Simulation summary

[DFT (LDA)] Sr2HfNbO6 (P4/mmm): near-Fermi-level density of states (DOS, window half-width ≈ 0.2 eV) = 0.230 states/eV per atom
[rSCAN] NaBaNbBiO6 (F-43m): near-Fermi-level density of states (DOS, window half-width ≈ 0.2 eV) = 0.168 states/eV per atom
[r2SCAN+rVV10] In4PAsSb2 (R3m), +1% biaxial strain in the (0001) plane (remark: doubtful): near-Fermi-level density of states (DOS, window half-width ≈ 0.2 eV) = 0.025 states/eV per atom
[PBE+D3(BJ)] MoReS2Se2 (P3m1): near-Fermi-level density of states (DOS, window half-width ≈ 0.2 eV) = 0.480 states/eV per atom
[DFT (PBEsol)] TaO2 (I41/amd): near-Fermi-level density of states (DOS, window half-width ≈ 0.2 eV) = 0.225 states/eV per atom
[vdW-DF] Nb5S4 (I4/m): near-Fermi-level density of states (DOS, window half-width ≈ 0.2 eV) = 0.550 states/eV per atom
[BLYP] Si7C3 (R3m), +1.5% biaxial strain in the (0001) plane, other dimensions held: near-Fermi-level density of states (DOS, window half-width ≈ 0.2 eV) = 0.127 states/eV per atom, average in-plane stress (σxx + σyy)/2 (tensile > 0) = 2.912 GPa
[TPSS] HfNb4C2N3 (R3m), at 8 GPa: near-Fermi-level density of states (DOS, window half-width ≈ 0.2 eV) = 0.335 states/eV per atom
[vdW-DF-cx] sulphur (Pm-3m): near-Fermi-level density of states (DOS, window half-width ≈ 0.2 eV) = 0.463 states/eV per atom, isotropic shear modulus μ (Hill approximation) = 17.73 GPa, VRH-averaged elastic modulus E = 50.01 GPa, second-order elastic constant C11 = 144.3 GPa, second-order elastic constant C12 = 67.13 GPa, second-order elastic constant C44 = 9.90 GPa [measured: S (Fddd): Young's modulus 19.4 GPa; S (amorphous, glassy): shear modulus 2.1 GPa (273 K)]
[DFT (PBEsol)] Ba2InVO6 (P4/mmm): near-Fermi-level density of states (DOS, window half-width ≈ 0.2 eV) = 0.082 states/eV per atom, isotropic shear modulus μ (Hill approximation) = 81.91 GPa, VRH-averaged elastic modulus E = 205.8 GPa, second-order elastic constant C11 = 260.1 GPa, second-order elastic constant C12 = 91.93 GPa, second-order elastic constant C13 = 82.62 GPa
[DFT (PBE)] D0a NbNi3, -1% biaxial strain in the (001) plane: near-Fermi-level density of states (DOS, window half-width ≈ 0.2 eV) = 0.655 states/eV per atom, strain-induced change in total energy = 2.982 meV atom⁻¹, average in-plane stress (σxx + σyy)/2 (tensile > 0) = -3.596 GPa
[DFT (PBE)] SrBaRhO4 (I4mm), +2.4% biaxial strain in the (001) plane, other dimensions held (remark: doubtful): near-Fermi-level density of states (DOS, window half-width ≈ 0.2 eV) = 0.605 states/eV per atom, spin polarisation near the Fermi level = -47.41 %, maximum site-projected spin moment = 0.593 Bohr magnetons
[DFT (r2SCAN)] PbSc2SnO6 (P4/mmm): near-Fermi-level density of states (DOS, window half-width ≈ 0.2 eV) = 0.482 states/eV per atom
[optB86b-vdW] TaW5Mo2 (Pm): near-Fermi-level density of states (DOS, window half-width ≈ 0.2 eV) = 0.457 states/eV per atom
[DFT (PBE)] ZrPt2NiGe4 (Pm): near-Fermi-level density of states (DOS, window half-width ≈ 0.2 eV) = 0.544 states/eV per atom
[r2SCAN+rVV10] platinum monogermanide (R-3m), on the lattice of SnGe: near-Fermi-level density of states (DOS, window half-width ≈ 0.2 eV) = 1.291 states/eV per atom, mean Fermi speed = 2.680 10⁵ m/s
[DFT (PBE)] Ni2NH (P-4m2), on the lattice of Ni2NF: near-Fermi-level density of states (DOS, window half-width ≈ 0.2 eV) = 0.420 states/eV per atom, mean Fermi speed = 1.917 10⁵ m/s
[DFT (r2SCAN)] Pt2Mo-type VNi2 (Immm): near-Fermi-level density of states (DOS, window half-width ≈ 0.2 eV) = 0.813 states/eV per atom, mean Fermi speed = 3.653 10⁵ m/s
[DFT (r2SCAN)] InLiO (P4/mmm), -2.25% biaxial strain in the (001) plane, other dimensions held: near-Fermi-level density of states (DOS, window half-width ≈ 0.2 eV) = 0.114 states/eV per atom, strain-induced change in total energy = 8.667 meV atom⁻¹, average in-plane stress (σxx + σyy)/2 (tensile > 0) = -4.652 GPa
[DFT (LDA)] hexagonal GeSb2Te4 (R-3m) (remark: doubtful): near-Fermi-level density of states (DOS, window half-width ≈ 0.2 eV) = 0.335 states/eV per atom
[DFT (PBEsol)] FeCoMnNi (Pmmm), on the lattice of FeCoPtNi: near-Fermi-level density of states (DOS, window half-width ≈ 0.2 eV) = 1.622 states/eV per atom, spin polarisation near the Fermi level = -17.86 %, maximum site-projected spin moment = 2.893 Bohr magnetons
[DFT (LDA)] Pd3In2 (R-3m), on the lattice of Li3In2: near-Fermi-level density of states (DOS, window half-width ≈ 0.2 eV) = 0.445 states/eV per atom
[DFT (PBE)] BaPbNb2O6 (P4/mmm): near-Fermi-level density of states (DOS, window half-width ≈ 0.2 eV) = 0.297 states/eV per atom, isotropic shear modulus μ (Hill approximation) = 63.24 GPa, VRH-averaged elastic modulus E = 169.1 GPa, second-order elastic constant C11 = 255.3 GPa, second-order elastic constant C12 = 152.8 GPa, second-order elastic constant C13 = 111.2 GPa
[r2SCAN+rVV10] Ga2Se2Te (R3m): near-Fermi-level density of states (DOS, window half-width ≈ 0.2 eV) = 0.265 states/eV per atom